First-principles data

Crystal; Case; Functional; Remark; ¹⁷O C_Q [MHz]; Quadrupolar asymmetry parameter ηQ
amorphous InGaZnO4 (cooled at 270 K/ps); "O atom (of a hydroxyl; neighbours Zn at 1.95 Å (which has 4 O), Zn at 2.24 Å (5 O), In at 2.25 Å (6 O); H at 0.967 Å; 0.97 Å from the defect) at interstitial H (charge -1; as a hydroxyl; nearest metals Zn at 2.4 Å, Zn at 2.4 Å, In at 2.5 Å, Ga at 2.6 Å and In at 2.6 Å)"; LAK on r2SCAN geometries; "such values missed their lab check; a learned potential made the glass; metals trap two of the electrons, and in HSE06 such forms are almost never as stable as charge +1"; -6.61; 0.25